{"formula": "W4SeS7", "sg": "R3m", "case": "+1% equibiaxial strain in (0001), other strain components zero", "xc": "GFN1-xTB (tight binding)", "calculated E_gap [eV]": 1.60}
{"formula": "delafossite CuLaO2", "case": "biaxially strained by -1.5% in the (0001) plane", "xc": "HSE06+D3(BJ)", "calculated E_gap [eV]": 4.01}
{"formula": "Sb2Te2S", "sg": "R3m", "xc": "r2SCAN+rVV10", "calculated E_gap [eV]": 0.66}
{"formula": "Co6TaTi", "sg": "P4/mmm", "xc": "PBEsol", "calculated E_gap [eV]": 0.00}